First-principles data

amorphous SiO2 slab bearing 4.1 OH per square nanometer of surface, band of the Si-O stretch of OH bonded to Mo and Si (mixed with the motion of the slab's own bonds; one mode per cell) at the reacting site before the step O-H* + O-MoCl4* → (O)2MoCl3* + HCl (earlier: MoCl5 binds at O-H and loses Cl as HCl), lateral cell size 1.5 nm²; r2SCAN+rVV10 (remark: not checked against measurements; one small patch, and a learned potential made the glass; less sure, as it couples to atoms that were held); out-of-plane IR intensity per cell 74 km/mol
OH-terminated wz-CoO(0001), 5.7 bridge-bonded OH per nm², a model for cobalt's native oxide, reaction [C4H9S]* + MoCl5 → Cl* + [C4H9S]MoCl4 at a full inhibitor layer of butanethiol (bound by BuSH + OH* → C4H9S* + H2O; 5.7 per nm²), lateral cell area: 1.40 nm²; HSE06-D3(BJ)//r2SCAN+rVV10 (remark: not checked against measurements; in the adsorbed product the ligand only bridges to the surface; its electronic state is in doubt; other bonds change too); energy of the adsorbed products relative to the separated reactants 1.01 eV